Calculated properties

r²SCAN ΔSCF gives an added O atom (bonded to 1 Hf at 1.98 Å and 2 Mo at 2.00 to 2.06 Å; 1.5 Å outside the electrode's outer plane) at interstitial O (1.5 Å outside the electrode's outer plane) in a stack of monoclinic HfO2(010) between Mo(110) electrodes with 5.6 more O per nm² (remark: atoms' shifts narrowly missed their lab check; one small model of the interface; the shift's zero is unsure by a few tenths of an eV) a BE(O 1s) − mean BE(O 1s in defect-free monoclinic HfO₂(010), 3–5.5 Å from the metal) of -0.91 eV.
LAK ΔSCF on r²SCAN geometries gives an O atom (bonded to 1 Al at 1.84 Å and 2 Hf at 2.07 to 2.19 Å; bonded to the added Al; 2.2 Å into the monoclinic HfO2(010) from the electrode's outer plane) at Al on Ti's site (0.4 Å outside the electrode's outer plane) in a stack of metal-insulator-metal stack of monoclinic (010) HfO₂ with (001) TiN electrodes (remark: atoms' shifts narrowly missed their lab check; one small model of the interface; the stack has a lower, rebuilt form) an O 1s chemical shift relative to the same atom in the absence of the defect of 0.39 eV.
HSE06 ΔSCF predicts that an O atom (bonded to 3 Zn at 1.96 to 2.07 Å and 1 In at 2.15 Å; 2.7 Å from the defect's centre; 2.8 Å into the amorphous InGaZn4O7 from the interface) at an O vacancy (charge 0; 2.2 Å into the amorphous InGaZn4O7 from the interface) in a stack of bilayer of a-Al₂O₃ on top of a-InGaZn₄O₇ (remark: atoms' shifts narrowly missed their lab check; one small model of the interface) has an O 1s chemical shift relative to the same atom in the absence of the defect of -0.07 eV.
LAK ΔSCF on r²SCAN geometries predicts that an O atom (of a hydroxyl; neighbours Zn at 1.98 Å (which has 3 O), Zn at 2.02 Å (4 O), Zn at 2.34 Å (6 O); H at 1.002 Å; 1.0 Å from the defect) at interstitial H (charge -1; as a hydroxyl; nearest metals Zn at 2.4 Å, Zn at 2.5 Å, Zn at 2.7 Å, Zn at 2.8 Å and Zn at 2.8 Å) in amorphous In-Zn oxide (In:Zn = 1:5) (remark: a learned potential made the glass; it may ionize in a larger cell; metals trap two of the electrons, and in HSE06 such forms are almost never as stable as charge +1; without the cell's charged background, about 0.2 eV higher per unit of positive charge) has an O 1s binding energy relative to the average for oxygen in the defect-free film of 0.47 eV.
r²SCAN ΔSCF gives an O atom (neighbours Zn at 1.94 Å (which has 4 O), Zn at 1.98 Å (4 O), Zn at 2.02 Å (4 O), In at 2.13 Å (4 O); 2.59 Å from the defect) at an O vacancy holding two H (charge 0; as two H on metals; the missing O was bonded to 1 In and 3 Zn; nearest metals Zn at 1.8 Å, In at 1.8 Å, Zn at 2.2 Å, Zn at 2.7 Å and In at 3.2 Å) in amorphous In-Zn oxide (In:Zn = 1:2) (remark: not checked against measurements; a learned potential made the glass) an O 1s binding energy relative to the average for oxygen in the defect-free film of 0.03 eV.
HSE06 ΔSCF on r²SCAN geometries gives a random atom in amorphous InZnO_x (In/Zn = 1/3) (defect-free) (remark: not checked against measurements; a learned potential made the glass) an O 1s BE shift vs. the defect-free film's O mean (average of 56 sites) of 0.06 eV, an O 1s chemical shift with respect to the average O 1s binding energy in the defect-free film, lowest of 56 sites of -0.66 eV, a XPS binding-energy shift of O 1s from the oxygen average in the defect-free film (highest value among 56 sites) of 0.62 eV, a site-to-site variation (1σ) in the O 1s core-level shift across 56 sites of 0.30 eV, an O 1s core-level binding energy shift relative to the O average in the defect-free film, averaged over the 13 sites bonded to 2 In and 2 Zn of 0.09 eV and an O 1s core-level binding energy shift relative to the O average in the defect-free film, averaged over the 4 sites bonded to 3 In and 1 Zn of 0.12 eV.
r²SCAN ΔSCF gives the (Y_{Ca} + O_{F}) complex in CaF₂ [Fm3̄m, no. 225] (charge 0, atom: O with 1 Y at 2.09 Å and 3 Ca at 2.30 Å, part of the defect) (remark: such values missed their lab check) an O 1s binding energy minus that of oxygen substituting for fluorine in charge state -1 of 1.32 eV, an initial-state O 1s binding-energy shift with respect to the O_F defect with charge -1 of 1.31 eV and a final-state relaxation contribution to the O 1s BE shift (reference: O on the F sublattice at charge -1) of 0.01 eV.
r²SCAN ΔSCF gives the (Ti_{Zr} + Mg_{Zr}) complex in baddeleyite (ZrO₂) (charge 0, atom: O with 1 O at 1.50 Å, 1 Mg at 2.04 Å and 1 Zr at 2.22 Å, 2.0 Å from the defect) (remark: such values missed their lab check) an O 1s core-level shift relative to the same site in the perfect crystal of 2.23 eV, an O 1s core-level binding energy shift relative to the average over O sites in the perfect crystal of 2.01 eV, an initial-state contribution to the O 1s core-level shift relative to the same site in the perfect crystal of 1.96 eV and a final-state contribution to the O 1s core-level shift relative to the same site in the perfect crystal of 0.27 eV.
r²SCAN ΔSCF gives an O atom (neighbours Zn at 1.96 Å (which has 4 O), In at 2.13 Å (5 O), In at 2.16 Å (4 O), In at 2.24 Å (5 O); 2.76 Å from the defect) at an O vacancy holding one H (charge +1; as H on metal; the missing O was bonded to 3 In; nearest metals In at 2.1 Å, In at 2.2 Å, In at 2.2 Å, In at 3.0 Å and In at 3.5 Å) in amorphous In-Ga-Zn oxide (In:Ga:Zn = 4:1:1) (remark: not checked against measurements; a learned potential made the glass; without the cell's charged background, about 0.2 eV higher per unit of positive charge) an O 1s binding energy relative to the average for oxygen in the defect-free film of 0.98 eV.
r²SCAN ΔSCF on HSE06 geometries predicts that an O atom (bonded to 1 Si at 1.62 Å, 1 Hf at 2.07 Å and 1 Zr at 2.45 Å; 3.1 Å from the defect's centre; 0.1 Å into the orthorhombic Hf0.5Zr0.5O2 from the interface) at an O vacancy with added F (charge -1; 0.7 Å into the orthorhombic Hf0.5Zr0.5O2 from the interface) in a stack of orthorhombic Hf0.5Zr0.5O2(100) on amorphous SiO2 (remark: atoms' shifts narrowly missed their lab check; one small model of the interface; the alloy is an ordered stand-in) has an O 1s binding-energy shift relative to the defect-free orthorhombic Hf₀.₅Zr₀.₅O₂ mean line of 0.03 eV.
r²SCAN ΔSCF predicts that an O atom (neighbours Ga at 1.78 Å (which has 4 O), Zn at 1.98 Å (4 O), In at 2.08 Å (6 O); 3.25 Å from the defect) at an O vacancy with one H 3.4 Å away (charge -1; as H on metal; the missing O was bonded to 2 Ga and 2 Zn; the metals nearest to the vacant site are Zn at 1.3 Å, Zn at 1.6 Å, Ga at 2.3 Å, In at 2.8 Å and Ga at 3.2 Å) in InGaZnO₄ quenched into the amorphous state at 3 K ps⁻¹ (remark: not checked against measurements; a learned potential made the glass; it may ionize in a larger cell; metals trap two of the electrons, and in HSE06 such forms are almost never as stable as charge +1; without the cell's charged background, about 0.2 eV higher per unit of positive charge) has an O 1s binding energy relative to the average for oxygen in the defect-free film of -0.52 eV.
HSE06 ΔSCF predicts that an O atom (bonded to 4 Hf at 2.02 to 2.19 Å; 1.9 Å from the defect's centre; 1.6 Å into the amorphous HfO2 from the interface) at an O vacancy (charge +2; 0.5 Å into the amorphous HfO2 from the interface) in a stack of bilayer of a-HfO₂ on top of a-Al₂O₃ (remark: atoms' shifts narrowly missed their lab check; one small model of the interface; includes a wider rearrangement of the stack; atoms move off their sites) has an O 1s XPS peak shift toward higher binding energy from the average position inside the amorphous HfO₂ before the defect is introduced of 1.23 eV.
HSE06 ΔSCF on r²SCAN+rVV10 geometries predicts that an O atom (in C4H13N2OZr; bonded to H and Zr; accepting an H bond from O) of the adsorbed product of the step O-Zr(NMe2)3* + H2O → O-Zr(NMe2)2(OH)* + HNMe2 (earlier: Zr(NMe2)4 binds at O-H and loses NMe2 as HNMe2) on hydroxylated hexagonal La₂O₃(0001) with a surface OH concentration of 10.0 × 10¹⁴ cm⁻² (coverage 0.83 per nm²) (remark: not checked against measurements; one of several forms of this termination; the surface is metastable, as it has a lower form; the product may have lower forms; a little less sure, as it converged slowly) has a ΔEB(O 1s) relative to O bound to 2 H in H₂O(g) of -5.65 eV.
PBEsol ΔSCF on HSE06 geometries predicts that an O atom (bonded to 3 Al at 1.77 to 1.83 Å; 3.6 Å from the defect's centre; 1.0 Å into the amorphous Al2O3 from the interface) at interstitial H (charge -1; 1.1 Å into the amorphous Al2O3 from the interface) in a stack of amorphous Al2O3 on β-Ga2O3(-201) (remark: atoms' shifts narrowly missed their lab check; one small model of the interface; the glass has partly ordered; includes this model's interface dipole) has an O 1s XPS binding-energy shift relative to the mean peak position in defect-free β-Ga₂O₃ of -0.51 eV, an initial-state part of the O 1s shift (relative to the mean line inside the β-Ga2O3 without the defect) of -1.54 eV and a final-state (screening) part of the O 1s shift (relative to the mean line inside the β-Ga2O3 without the defect) of 1.03 eV.
r²SCAN ΔSCF predicts that an O atom (neighbours Ga at 1.84 Å (which has 4 O), Ga at 1.85 Å (4 O), In at 2.25 Å (6 O); 2.57 Å from the defect) at interstitial H (charge -1; as H on metal; nearest metals Ga at 1.5 Å, Ga at 2.4 Å, Ga at 2.8 Å, Ga at 3.1 Å and Ga at 3.3 Å) in amorphous oxide with a metal composition of In:Ga:Zn = 2:3:1 (remark: not checked against measurements; a learned potential made the glass; usually not the lowest form at this charge; includes a lasting rearrangement of the glass; without the cell's charged background, about 0.2 eV higher per unit of positive charge) has an O 1s binding energy relative to the average for oxygen in the defect-free film of -0.20 eV.
PBEsol ΔSCF on HSE06 geometries predicts that an O atom (bonded to 2 Si at 1.65 to 1.67 Å with an angle of 170°; 1.4 Å from the defect's centre; 2.5 Å into the amorphous Si4O5N2 from the interface) at an O vacancy with added F (charge 0; spin moment 1 μB; 2.1 Å into the amorphous Si4O5N2 from the interface) in a stack of Si₄O₅N₂ film on the Si(001) substrate (remark: atoms' shifts narrowly missed their lab check; one small model of the interface; the mean of any spin-split line) has an O 1s chemical shift relative to the same atom in the absence of the defect of 0.11 eV.
r²SCAN ΔSCF gives an O atom (neighbours Ga at 1.83 Å (which has 4 O), In at 2.09 Å (5 O), In at 2.18 Å (6 O); 2.47 Å from the defect) at an O vacancy with one H 2.6 Å away (charge -1; as H on metal; the missing O was bonded to 3 In; the metals nearest to the vacant site are In at 1.7 Å, In at 1.8 Å, In at 2.3 Å, In at 3.1 Å and Ga at 3.4 Å) in amorphous oxide with a metal composition of In:Ga:Zn = 2:1:1 (remark: not checked against measurements; a learned potential made the glass; it may ionize in a larger cell; metals trap two of the electrons, and in HSE06 such forms are almost never as stable as charge +1; without the cell's charged background, about 0.2 eV higher per unit of positive charge) an O 1s binding energy relative to the average for oxygen in the defect-free film of -0.48 eV.
r²SCAN ΔSCF gives an O atom (neighbours Ga at 1.82 Å (which has 4 O), Ga at 1.84 Å (4 O), Zn at 1.99 Å (4 O)) in amorphous Ga-Zn oxide (Ga:Zn = 5:1) (defect-free, quenched sample 5) (remark: not checked against measurements; a learned potential made the glass) an O 1s binding energy relative to the average for oxygen in the defect-free film of 0.05 eV.
PBEsol ΔSCF on HSE06 geometries gives an O atom (bonded to 1 Si at 1.63 Å and 2 Zr at 2.17 to 2.33 Å; 4.8 Å from the defect's centre; 0.1 Å into the amorphous ZrO2 from the interface) at an O vacancy (charge +2; 2.8 Å into the amorphous ZrO2 from the interface) in a stack of bilayer of a-ZrO₂ on top of a-SiO₂ (remark: atoms' shifts narrowly missed their lab check; one small model of the interface; includes a wider rearrangement of the stack; atoms move off their sites) an O 1s XPS peak shift toward higher binding energy from the average position inside the amorphous ZrO₂ before the defect is introduced of 1.11 eV, an O 1s initial-state shift with respect to the average binding energy in the interior of the amorphous ZrO₂ without the defect of 0.45 eV and a core-hole relaxation contribution to the O 1s chemical shift vs. the defect-free a-ZrO₂ interior average of 0.66 eV.
PBEsol ΔSCF on HSE06 geometries predicts that an O atom (bonded to 1 Si at 1.60 Å and 1 Ga at 1.84 Å with an angle of 130°; 5.0 Å from the defect's centre; 0.9 Å into the amorphous SiO2 from the interface) at an N vacancy (charge +1; 3.4 Å into the GaN from the interface) in a stack of SiO2 on GaN(1-100) (remark: atoms' shifts narrowly missed their lab check; one small model of the interface) has an O 1s chemical shift relative to the same atom in the absence of the defect of 0.53 eV, an O 1s ΔBE, initial-state part (with defect minus without, same atom) of 0.66 eV and an O 1s ΔBE, final-state part (with defect minus without, same atom) of -0.13 eV.
r²SCAN ΔSCF on r²SCAN+rVV10 geometries predicts that an O atom (in C4H9O2Sb; bonded to C and Sb; accepting an H bond from O; one of 2 alike) of the adsorbed product of the step O-Sb(OEt)2* + H → O-Sb(OEt)(OCHMe)* + H2 (earlier: Sb(OEt)3 binds at O-H and loses OEt as EtOH) on low-cristobalite SiO₂ (101) facet terminated by single silanols at 4.9/nm² (coverage 0.61 per nm²) (remark: not checked against measurements; the product may have lower forms; less sure, as electrons probably drifted into a level that the hole pulls down) has a core-level O 1s binding-energy shift (relative to O bonded to C and Sb in gaseous Sb(OEt)3) of 0.20 eV and a final-state (screening) part of the O 1s shift (relative to O bonded to C and Sb in gaseous Sb(OEt)3) of -0.71 eV.
LAK ΔSCF on r²SCAN geometries gives an O atom (neighbours Zn at 2.02 Å (which has 5 O), In at 2.14 Å (6 O), In at 2.24 Å (5 O), In at 2.29 Å (5 O)) in amorphous In-Zn oxide (In:Zn = 5:1) (defect-free, quenched sample 4) (remark: not checked against measurements; a learned potential made the glass) an O 1s binding energy relative to the average for oxygen in the defect-free film of 0.38 eV.
HSE06 ΔSCF gives an O atom (bonded to 3 Al at 1.78 to 1.88 Å; 2.5 Å from the defect's centre; 3.1 Å into the amorphous Al2O3 from the interface) at an O vacancy (charge 0; 3.7 Å into the amorphous Al2O3 from the interface) in a stack of amorphous Al2O3 on amorphous SiO2 (remark: atoms' shifts narrowly missed their lab check; one small model of the interface) an O 1s chemical shift relative to the same atom in the absence of the defect of -0.02 eV.
PBEsol ΔSCF on r²SCAN+rVV10 geometries predicts that an O atom (bonded to C; O-C 1.14 Å; one of 4 alike) of intact adsorbed dicobalt hexacarbonyl tert-butylacetylene on Ir(111) with a quarter monolayer of O adsorbed at fcc hollows in a (2×2) pattern (coverage 0.98 per nm²) (remark: not checked against measurements; at best metastable, as a reacted form is lower; a charge-transfer final state, so the main line may lie higher) has a ΔEB(O 1s) + Φ(adsorbate-free surface), relative to gaseous Co2(CO)6(HC≡CtBu), O bonded to C of -0.92 eV.
HSE06 ΔSCF on r²SCAN geometries gives the Cd_{Hf} defect in m-HfO₂ (charge 0, atom: O with 1 O at 1.49 Å and 2 Hf at 2.11 to 2.28 Å, 3.0 Å from the defect) (remark: such values missed their lab check) an O 1s core-level shift relative to the same site in the perfect crystal of 2.98 eV and an O 1s core-level binding energy shift relative to the average over O sites in the perfect crystal of 2.72 eV.
LAK ΔSCF on r²SCAN geometries predicts that an O atom (neighbours Ga at 1.88 Å (which has 4 O), Zn at 1.97 Å (4 O), In at 2.05 Å (5 O); 2.72 Å from the defect) at an O vacancy (charge 0; the missing O was bonded to 1 In and 2 Ga; nearest metals Ga at 1.5 Å, In at 1.9 Å, Ga at 2.2 Å, Ga at 3.4 Å and Ga at 3.5 Å) in amorphous oxide with a metal composition of In:Ga:Zn = 3:2:1 (remark: not checked against measurements; a learned potential made the glass) has an O 1s binding energy relative to the average for oxygen in the defect-free film of 0.02 eV.
PBEsol ΔSCF on HSE06 geometries gives an O atom (bonded to 1 H at 0.98 Å, 1 Ga at 1.85 Å and 1 Zn at 2.00 Å; bonded to the added H; 1.6 Å into the amorphous InGa3Zn2O8 from the interface) at a Ga vacancy with added H (charge 0; 1.5 Å into the amorphous InGa3Zn2O8 from the interface) in a stack of amorphous Al2O3 on amorphous InGa3Zn2O8 (remark: atoms' shifts narrowly missed their lab check; one small model of the interface; includes a wider rearrangement of the stack; atoms move off their sites) an O 1s XPS peak shift toward higher binding energy from the average position inside the amorphous InGa₃Zn₂O₈ before the defect is introduced of 1.65 eV, an O 1s initial-state shift with respect to the average binding energy in the interior of the amorphous InGa₃Zn₂O₈ without the defect of 0.87 eV and a core-hole relaxation contribution to the O 1s chemical shift vs. the defect-free a-InGa₃Zn₂O₈ interior average of 0.78 eV.
HSE06 ΔSCF on r²SCAN geometries gives an O atom (neighbours Ga at 1.82 Å (which has 5 O), Ga at 1.85 Å (4 O), In at 2.47 Å (6 O); 2.35 Å from the defect) at an O vacancy with one H 2.8 Å away (charge -1; as H on metal; the missing O was bonded to 3 In; the metals nearest to the vacant site are In at 1.6 Å, In at 1.8 Å, In at 2.3 Å, In at 3.2 Å and Ga at 3.6 Å) in amorphous oxide with a metal composition of In:Ga:Zn = 3:1:1 (remark: not checked against measurements; a learned potential made the glass; it may ionize in a larger cell; metals trap two of the electrons, and in HSE06 such forms are almost never as stable as charge +1; without the cell's charged background, about 0.2 eV higher per unit of positive charge) an O 1s binding energy relative to the average for oxygen in the defect-free film of -0.15 eV.
LAK ΔSCF on r²SCAN geometries predicts that an O atom (of a hydroxyl; neighbours Ga at 1.94 Å (which has 4 O), Zn at 2.11 Å (4 O), Zn at 2.14 Å (4 O); H at 0.974 Å; 0.97 Å from the defect) at interstitial H (charge +1; as a hydroxyl; nearest metals Ga at 2.4 Å, Zn at 2.5 Å, Zn at 2.6 Å, Ga at 2.8 Å and Ga at 3.1 Å) in amorphous GaZnO_x (Ga/Zn = 2/1) (remark: a learned potential made the glass; without the cell's charged background, about 0.2 eV higher per unit of positive charge) has an O 1s binding energy relative to the average for oxygen in the defect-free film of 2.50 eV.
HSE06 ΔSCF on r²SCAN+rVV10 geometries predicts that an O atom (bonded to H and C, and to Zn of the surface; donating an H bond to O) of intact adsorbed iPrOH on hydroxylated wurtzite ZnO(0001) with a bridging OH density of 5.6 × 10¹⁴ cm⁻² (coverage 0.92 per nm²) (remark: not checked against measurements; the slab has an unscreened polarization field; at best metastable, as a reacted form is lower; a bond of the surface opens) has an O 1s CLS relative to the O bonded to H and C in gas-phase isopropanol (iPrOH) of -3.21 eV.
r²SCAN ΔSCF on HSE06 geometries predicts that an O atom (bonded to 3 Al at 1.75 to 1.86 Å; 2.6 Å from the defect's centre; 4.9 Å into the amorphous Al2O3 from the interface) at an O vacancy with added H (charge +3; 4.7 Å into the amorphous Al2O3 from the interface) in a stack of bilayer of a-Al₂O₃ on top of a-In₃GaZn₂O₈ (remark: atoms' shifts narrowly missed their lab check; one small model of the interface; includes a wider rearrangement of the stack; atoms move off their sites; the passivant doesn't stay bonded at the defect) has an O 1s XPS peak shift toward higher binding energy from the average position inside the amorphous Al₂O₃ before the defect is introduced of 1.42 eV.
PBEsol ΔSCF on HSE06 geometries gives an O atom (bonded to 2 Si at 1.58 to 1.59 Å with an angle of 161°; 4.7 Å from the defect's centre; 4.9 Å into the amorphous SiO2 from the interface) at an O vacancy (charge 0; 2.0 Å into the amorphous SiO2 from the interface) in a stack of 4H-SiC(112̄0)/SiO₂ interface structure (remark: atoms' shifts narrowly missed their lab check; one small model of the interface) an O 1s XPS peak shift toward higher binding energy from the average position inside the amorphous SiO₂ before the defect is introduced of -0.03 eV, an O 1s initial-state shift with respect to the average binding energy in the interior of the amorphous SiO₂ without the defect of -0.09 eV and a core-hole relaxation contribution to the O 1s chemical shift vs. the defect-free a-SiO₂ interior average of 0.06 eV.